ruthenium(0001)/TiO2-terminated cubic perovskite-structured barium titanate (001) interface; r2SCAN+rVV10 with HSE06 band edges; electron barrier 0.204 eV
tetragonal lanthanum oxychloride (001) grown on hexagonal tungsten diselenide (0001); r2SCAN+rVV10; work of separation 0.250 J/m²; shortest distance across 3.48 Å; interface dipole -0.0208 eV